[hybrid DFT (HSE06)] AlVO4 (P-1), hydrogen in an interstitial position: (0/1+) level relative to the valence band maximum = 2.83 eV, (0/1+) level's depth below the conduction band minimum = 1.88 eV
[r2SCAN+rVV10] Yb(H2PO2)3 (C2/m): depth of the monolayer conduction band minimum below the vacuum level = 5.24 eV, net magnetic moment of the monolayer = 1 μB per formula unit, monolayer thickness excluding van der Waals radii = 6.67 Å, interlayer distance in the bulk crystal = 5.78 Å, shortest interlayer contact distance d_min = 2.45 Å
[r2SCAN with HSE06 band edges] fergusonite LaNbO4 (C2/c), native niobium interstitial: no. of unpaired electrons for defect charge -1 = 0.00
[r2SCAN with HSE06 band edges] hexagonal Li3P, nitrogen substitutional on phosphorus, under the most favorable growth conditions for the defect: formation energy E_f of the defect with charge 0 for a Fermi level at the top of the valence band = 0.66 eV
[hybrid DFT (HSE06)] Ag2MgSnS4 (I-4), tin-site vacancy: (1-/2+) level relative to the valence band maximum = 0.99 eV, (1-/2+) level's depth below the conduction band minimum = 0.93 eV, (2-/1-) level relative to the valence band maximum = 1.37 eV, (2-/1-) level's depth below the conduction band minimum = 0.55 eV
[r2SCAN with HSE06 band edges] Na5Nd4Si4O16F (I-4), fluorine antisite on the oxygen site, Wyckoff position 8g (0.2, 0.77, 0.05) (remark: 4f levels left out): (1-/1+) level relative to the valence band maximum = 5.08 eV, (1-/1+) level's depth below the conduction band minimum = 1.24 eV
[r2SCAN+rVV10] CoSc7Br12 (R-3), neutral Br vacancy, site 18f at 0.02 0.59 0.66, Br-rich: formation energy = 3.73 eV
[DFT (r2SCAN)] DyFe4Al8(110) surface (I4/mmm), terminated by half a layer of Fe, with 2 Al beneath (remark: 4f moments left out): on-site magnetic moment μ of the outermost Fe atoms = 2.76 Bohr magnetons
[r2SCAN with HSE06 band edges] baddeleyite-type TaON, titanium substitutional on tantalum: no. of unpaired electrons for defect charge +3 = 0.00, no. of unpaired electrons for defect charge +2 = 1, no. of unpaired electrons for defect charge +1 = 0.00, no. of unpaired electrons for defect charge -1 = 0.00
[r2SCAN with HSE06 band edges] Cu2CdGeSe2S2 (Fmm2), copper-site vacancy, under the most favorable growth conditions for the defect: formation energy E_f of the defect with charge 0 for a Fermi level at the top of the valence band = 0.86 eV, formation energy E_f of the defect with charge -1 for a Fermi level at the top of the valence band = 0.91 eV
[r2SCAN+rVV10 with HSE06 band edges] BiInS3 (P2_1/m), indium-site vacancy, under the most favorable growth conditions for the defect (remark: further charges may be stable): formation energy E_f of the defect with charge +3 for a Fermi level at the top of the valence band = 0.12 eV, formation energy E_f of the defect with charge +1 for a Fermi level at the top of the valence band = 0.84 eV, formation energy E_f of the defect with charge -1 for a Fermi level at the top of the valence band = 2.90 eV, formation energy E_f of the defect with charge -3 for a Fermi level at the top of the valence band = 4.45 eV
[hybrid DFT (HSE06)] BaLa2ZnO5(112) surface (I4/mcm), terminated by half a layer of Zn2O2, with O beneath, from the bulk band edges: valence band maximum below the vacuum level = 5.50 eV
[r2SCAN with HSE06 band edges] half-Heusler TiPtGe, indium substitutional on germanium: (1-/0) level relative to the valence band maximum = 0.04 eV, (1-/0) level's depth below the conduction band minimum = 1.58 eV
[r2SCAN+rVV10 with HSE06 band edges] Mg4TeSe2S (P-4m2), fluorine substitutional on selenium, under the most favorable growth conditions for the defect (remark: further charges may be stable): formation energy E_f of the defect with charge +1 for a Fermi level at the top of the valence band = -0.01 eV, formation energy E_f of the defect with charge -1 for a Fermi level at the top of the valence band = 4.03 eV, formation energy E_f of the defect with charge -2 for a Fermi level at the top of the valence band = 7.53 eV
[DFT (r2SCAN)] HfZrO4 (Pc), Sr on Hf's site next to interstitial H, an ordered alloy (remark: the host may rearrange around Sr_Hf–H_i(+1)): metastable (0/1+) level relative to the valence band maximum = 0.29 eV
[r2SCAN with HSE06 band edges] luzonite-type Ga3AlAs4, silicon substitutional on gallium, under the most favorable growth conditions for the defect: formation energy E_f of the defect with charge +1 for a Fermi level at the top of the valence band = -0.43 eV, formation energy E_f of the defect with charge 0 for a Fermi level at the top of the valence band = 1.23 eV, formation energy E_f of the defect with charge -1 for a Fermi level at the top of the valence band = 3.35 eV